Calculated properties

rev-vdW-DF2 gives rhombohedral diboron triselenide (B₂Se₃) (space group R-3c) a hole mass (harmonic mean over directions) of 0.457 m_e.
optB88-vdW predicts that tetragonal ordered Zr₀.₅Hf₀.₅O₂ (space group I-4m2) ((001)-plane biaxial strain: +3%, cell clamped out of plane) (remark: doubtful) has a hole mass (harmonic mean over directions) of 1.957 m_e.
revPBE gives Sr2HfGeO6 (space group Fm-3m) a hole mass (harmonic mean over directions) of 1.204 m_e.
DFT (LDA) predicts that tetragonal Ga₄PAsSb₂ (space group I-4) has a hole mass (harmonic mean over directions) of 0.085 m_e.
PBE+D3(BJ) gives triclinic ReSSe (space group P-1) a hole mass (harmonic mean over directions) of 0.994 m_e.
DFT-PBEsol predicts that rhombohedral yttrium aluminum nitride YAlN₂ (space group R-3m) has a hole mass (harmonic mean over directions) of 0.450 m_e, a shear modulus (Hill average) of 100.3 GPa, a Young's modulus (Hill average) of 257.6 GPa, an elastic constant C11 of 349.9 GPa and an elastic constant C12 of 139.0 GPa.
GFN1-xTB (tight binding) predicts that 21R-carborundum has a hole mass (harmonic mean over directions) of 0.922 m_e. As measured, SiC (α, P63mc) has a hole mass of 1 m_e (weighted average).
revPBE predicts that LaLu2ScO6 (space group P3m1) (remark: doubtful) has a hole mass (harmonic mean over directions) of 1.510 m_e.
PBE+D3(BJ) predicts that rock-salt BaSe (space group Fm-3m) has a hole mass (harmonic mean over directions) of 0.464 m_e.
DFT-PBEsol gives orthorhombic lead lanthanum tantalum oxide Pb₂LaTaO₆ (space group Pmm2) (remark: doubtful) a hole mass (harmonic mean over directions) of 1.051 m_e.
DFT (LDA) gives ScMg2TaO6 (space group Pmm2) (remark: doubtful) a hole mass (harmonic mean over directions) of 3.617 m_e.
GLLB-SC predicts that tetragonal thallium aluminum hydride TlAlH₄ (space group I4/mcm) (ε_biax = +4.5% in the (001) plane) has a hole mass (harmonic mean over directions) of 0.501 m_e.